DFT results

crystal  symmetry  system  theory  remark  Os-rich equilibrium activation enthalpy of diffusion via V_Os, with its most stable site as the zero of energy [eV]  Q (V_Al mechanism, equilibrium, Os-rich, from the most stable site) [eV]  Q (V_Os mechanism, equilibrium, Al-rich, from the most stable site) [eV]  Al-rich equilibrium activation enthalpy of diffusion via V_Al, with its most stable site as the zero of energy [eV]
OsAl  Pm-3m  dissolved Sc, chemical potentials bounded by the elemental phases or spontaneous vacancy formation, competing compounds not considered  RPBE on r2SCAN geometries  the same calculation in r2SCAN missed its lab check; this route is in doubt  4.42  5.59  3.06  7.13